DFT results

r2SCANh predicts that Pb8Zr7NbO24 (Pm-3m) has a net magnetic moment of 0.00 μB/atom.
DFT-r2SCAN gives Fe3Co4Ge2 (P-3m1, #164) a net magnetic moment of 1.61 μB/atom.